Simulation summary

When a N_{Se} center in monoclinic Ag2CdSe3SiTe (space group No. 8) (Wyck. 2a, frac. coords. 0.85 0 0.7, most defect-favoring growth limit) is calculated with r²SCAN+rVV10 with HSE06 band edges, the formation energy with Fermi level at valence band top (charge 0) is 3.29 eV and the formation energy with Fermi level at valence band top (charge -1) is 3.38 eV.

When O vacancy in BaMg(CO3)2 (space group R-3) (in the growth that favours it most) is calculated with r²SCAN with HSE06 band edges, the formation energy with Fermi level at valence band top (charge +2) is -2.32 eV, the formation energy with Fermi level at valence band top (charge +1) is -0.26 eV, the formation energy with Fermi level at valence band top (charge 0) is 2.26 eV, the formation energy with Fermi level at valence band top (charge -1) is 7.75 eV and the formation energy with Fermi level at valence band top (charge -2) is 14.06 eV.

When a Si_{As} center in clinosafflorite (As2Co) (Wyck. 4e, frac. coords 0.16 0.13 0.83, defect's lowest-energy growth limit) is calculated with r²SCAN with HSE06 band edges, the formation energy with Fermi level at valence band top (charge 0) is 1.22 eV and the formation energy with Fermi level at valence band top (charge -1) is 1.23 eV.

We ran r²SCAN+rVV10 with HSE06 band edges on an O_{Se} center in orthorhombic Ge4Se9 (space group No. 29) (Wyck. 4a, frac. coords. 0.15 0.3 0.09, most defect-favoring growth limit) (remark: further charges may be stable) and found that its formation energy with Fermi level at valence band top (charge +2) is 1.23 eV, its formation energy with Fermi level at valence band top (charge 0) is 0.64 eV and its formation energy with Fermi level at valence band top (charge -2) is 5.05 eV.

When a F_{Br} center in monoclinic Br7STa3 (space group No. 8) (4b (0.18 0.25 0.27), allowed μi giving the lowest defect E_form) is calculated with r²SCAN+rVV10 with HSE06 band edges, the formation energy with Fermi level at valence band top (charge +1) is 0.35 eV and the formation energy with Fermi level at valence band top (charge 0) is 0.54 eV.

When an O_{i} center in rhombohedral BaO2Sr (space group No. 166) (under the most favorable growth conditions for the defect) is calculated with r²SCAN with HSE06 band edges, the formation energy with Fermi level at valence band top (charge +2) is 1.58 eV, the formation energy with Fermi level at valence band top (charge +1) is 1.27 eV, the formation energy with Fermi level at valence band top (charge 0) is 1.16 eV, the formation energy with Fermi level at valence band top (charge -1) is 4.19 eV and the formation energy with Fermi level at valence band top (charge -2) is 6.35 eV.

When a Zr_{Lu} center in orthorhombic LuMoNa2O8P (space group No. 73) (under the most favorable growth conditions for the defect) is calculated with r²SCAN with HSE06 band edges (remark: further charges may be stable), the formation energy with Fermi level at valence band top (charge +1) is -3.56 eV and the formation energy with Fermi level at valence band top (charge 0) is 0.28 eV.

When N on Sb's site in TaRuSb (space group F-43m) (in the growth that favours it most) is calculated with r²SCAN with HSE06 band edges (remark: further charges may be stable), the formation energy with Fermi level at valence band top (charge -2) is 8.06 eV, the formation energy with Fermi level at valence band top (charge -3) is 9.09 eV and the formation energy with Fermi level at valence band top (charge -4) is 10.25 eV.

When a V_{B} center in tetragonal BLiO2 (under the most favorable growth conditions for the defect) is calculated with r²SCAN with HSE06 band edges, the formation energy with Fermi level at valence band top (charge +3) is 1.12 eV, the formation energy with Fermi level at valence band top (charge +2) is 1.94 eV, the formation energy with Fermi level at valence band top (charge +1) is 3.48 eV, the formation energy with Fermi level at valence band top (charge 0) is 5.52 eV, the formation energy with Fermi level at valence band top (charge -1) is 8.00 eV and the formation energy with Fermi level at valence band top (charge -2) is 10.01 eV.

When a Sr_{Ag} center in cubic AgIn5S8 (space group No. 216) (under the most favorable growth conditions for the defect) is calculated with r²SCAN with HSE06 band edges, the formation energy with Fermi level at valence band top (charge +1) is 0.00 eV and the formation energy with Fermi level at valence band top (charge 0) is 0.94 eV.

We ran r²SCAN+rVV10 with HSE06 band edges on a Ni_{Mg} center in orthorhombic MgSb2Sr2 (space group No. 36) (under the most favorable growth conditions for the defect) and found that its formation energy with Fermi level at valence band top (charge +3) is 1.71 eV, its formation energy with Fermi level at valence band top (charge +2) is 1.40 eV, its formation energy with Fermi level at valence band top (charge +1) is 1.14 eV, its formation energy with Fermi level at valence band top (charge 0) is 1.13 eV, its formation energy with Fermi level at valence band top (charge -1) is 1.86 eV and its formation energy with Fermi level at valence band top (charge -2) is 3.36 eV.

When Al on Be's site in BeZnGe2As4 (space group I-4) (in the growth that favours it most) is calculated with r²SCAN with HSE06 band edges, the formation energy with Fermi level at valence band top (charge +1) is -0.17 eV and the formation energy with Fermi level at valence band top (charge 0) is 1.11 eV.